Computed values

crystal	space group	method	calculated direct gap Eg^dir [eV]
pyrite-type ZnO2	-	r2SCAN+rVV10	3.01
ordered SiAs0.5P0.5	R3m, No. 160	HSE06	2.53
Li2CuTaS4	P-42m, No. 111	HSE06	3.66
rock-salt MgS	Fm-3m	HSE06	4.89